{"formula": "La2FeAlO6", "sg": "No. 148", "xc": "r2SCAN+U", "E_form [eV/atom]": -3.26}
{"formula": "KCuS", "sg": "No. 62", "xc": "r2SCAN+rVV10", "E_form [eV/atom]": -0.83}
{"formula": "titanyl sulfate", "sg": "No. 15", "xc": "DFT (r2SCAN)", "E_form [eV/atom]": -2.22, "experiment": "TiO(SO4) (phase not stated): formation enthalpy -1637 kJ/mol (298 K)"}
{"formula": "CsHf12RhZn3Bi4", "sg": "No. 38", "xc": "r2SCAN+rVV10", "E_form [eV/atom]": -0.30}
{"formula": "KMgB3O6", "sg": "C2221", "xc": "DFT (r2SCAN)", "E_form [eV/atom]": -2.59}
{"formula": "BaZrP2", "sg": "No. 166", "xc": "DFT (r2SCAN)", "E_form [eV/atom]": -1.36}
{"formula": "SrCa(SO4)2", "sg": "No. 38", "xc": "r2SCAN+rVV10", "E_form [eV/atom]": -2.44}
{"formula": "Li11AgF12", "sg": "Pmmm", "xc": "DFT (r2SCAN)", "E_form [eV/atom]": -2.96}
{"formula": "SrLa12Sn2TcO24", "sg": "R-3", "xc": "HSEsol", "E_form [eV/atom]": -3.12}
{"formula": "Co2HfTe2", "sg": "No. 164", "xc": "DFT (r2SCAN)", "E_form [eV/atom]": -0.30}
{"formula": "Sr4CuFe3O12", "sg": "No. 229", "xc": "DFT (r2SCAN)", "E_form [eV/atom]": -2.12}
{"formula": "Si15BC16", "sg": "P3m1", "xc": "r2SCANh", "E_form [eV/atom]": -0.22}
{"formula": "Mg5RhPd5Pb", "sg": "No. 123", "xc": "DFT (r2SCAN)", "E_form [eV/atom]": -0.58}
{"formula": "Cd3I5", "sg": "P3m1", "xc": "r2SCAN+rVV10", "E_form [eV/atom]": -0.65}
{"formula": "W5Re2Ge2", "sg": "I4/mmm", "xc": "DFT (r2SCAN)", "E_form [eV/atom]": 0.10}
{"formula": "tantalum trisulfide", "sg": "No. 2", "xc": "r2SCAN+rVV10", "E_form [eV/atom]": -0.89}
{"formula": "CuZn2InSe4", "sg": "No. 121", "xc": "hybrid DFT (HSE06)", "E_form [eV/atom]": -0.73}
{"formula": "Al2O3", "sg": "Pbcn", "xc": "DFT (r2SCAN)", "E_form [eV/atom]": -3.21, "experiment": "Al2O3 (corundum, R-3c): formation enthalpy -1675.7 kJ/mol (single crystal, 298.15 K, combustion calorimetry)"}
{"formula": "MgZn4S5", "sg": "P3m1", "xc": "DFT (r2SCAN)", "E_form [eV/atom]": -1.08}
{"formula": "LaFe4Co5Si4", "sg": "No. 140", "xc": "DFT (r2SCAN)", "E_form [eV/atom]": -0.34}
{"formula": "lead selenate", "sg": "No. 15", "xc": "r2SCAN+rVV10", "E_form [eV/atom]": -1.08, "experiment": "PbSeO4 (P21/c): formation enthalpy -607.3 kJ/mol (298.15 K, solution calorimetry)"}
{"formula": "Zr4N5", "sg": "I4", "xc": "DFT (r2SCAN)", "E_form [eV/atom]": -1.76}
{"formula": "CaLa4Te4", "sg": "No. 87", "xc": "DFT (r2SCAN)", "E_form [eV/atom]": -1.54}
{"formula": "ZnGe2I6", "sg": "No. 164", "xc": "r2SCAN+rVV10", "E_form [eV/atom]": -0.39}
{"formula": "Rh3InSnS2", "sg": "No. 166", "case": "nonmagnetic calculation", "xc": "hybrid DFT (HSE06)", "E_form [eV/atom]": -0.75}
{"formula": "FeCo5Rh2", "sg": "No. 38", "xc": "DFT (r2SCAN)", "E_form [eV/atom]": 0.01}
{"formula": "Zr7Se12S2", "sg": "No. 147", "xc": "r2SCAN+rVV10", "E_form [eV/atom]": -1.55}
{"formula": "Ti9Be4C9", "sg": "R-3m", "xc": "DFT (r2SCAN)", "E_form [eV/atom]": -0.83}
{"formula": "Zr3Zn", "sg": "No. 223", "xc": "DFT (r2SCAN)", "E_form [eV/atom]": -0.12}
{"formula": "NbO(AsO4)", "sg": "No. 14", "xc": "DFT (r2SCAN)", "E_form [eV/atom]": -2.11}
{"formula": "K2Sn2O3", "sg": "No. 12", "xc": "DFT (r2SCAN)", "E_form [eV/atom]": -1.59}
{"formula": "Ca3Y2SiS4", "sg": "No. 12", "xc": "DFT (r2SCAN)", "E_form [eV/atom]": -2.01}